Calculated properties

Task: estimate the PET-OMat-S (machine-learned potential) result for Cd1 Mn1 Se2 (R3m, rhombohedral) (remark: not the ground state).
Answer: lowest q = 0 optical phonon frequency ν_opt (minus sign if imaginary) 36.59 cm-1

Task: estimate the MACE-MPA-0 (machine-learned potential) result for C2 Ga1 Ta1 (R3m, rhombohedral).
Answer: lowest q = 0 optical phonon frequency ν_opt (minus sign if imaginary) 81.04 cm-1

Task: estimate the r²SCAN result for Al1 Li2 Pd1 (F-43m, cubic).
Answer: lowest q = 0 optical phonon frequency ν_opt (minus sign if imaginary) 198.7 cm-1

Task: estimate the PET-OMat-S (machine-learned potential) result for Ir2 Pd1 (I4/mmm, tetragonal) (-1.6% biaxial strain in the (001) plane).
Answer: lowest q = 0 optical phonon frequency ν_opt (minus sign if imaginary) 115.4 cm-1